Simulation summary

Within r2SCAN+D3(BJ), ZrSeTe in P-3m1 is found to have an enthalpy of formation of -1.32 eV/atom.

A 2D sheet of Sb2SSe2 was studied in optB88-vdW, where its EA equals 5.08 eV.